r2SCAN gives Sr₃CaAu₆Ag₂ (F222, orthorhombic) a lattice parameter along the a axis of 7.664 Å, a cell parameter along the b axis of 9.522 Å, a unit cell dimension c of 16.39 Å, a density ρ of 9.444 g/cm^3, an average nearest-neighbor distance ⟨dNN⟩ of 2.906 Å and a minimum distance from Ca to its nearest neighbors of 3.265 Å.
WC predicts that ScAuIn₅ (P4/mmm, tetragonal) (-3% [001] uniaxial strain) has a DOS near EF (about ±0.2 eV) of 0.454 states/eV per atom.